Crystal, Symmetry, Functional, Magnetic moment per atom [μB per atom]
tetragonal ZrFe5Si3, "P4/mmm, tetragonal", r2SCAN, 0.00
monoclinic Cs3Ce2ScTe6, "C2/m, monoclinic", r2SCAN+rVV10, 0.00
Bi2NpO6, Pnnm, r2SCAN, 0.11
tetragonal Ca3Cu2O4F2, "I4/mmm, tetragonal", r2SCAN, 0.00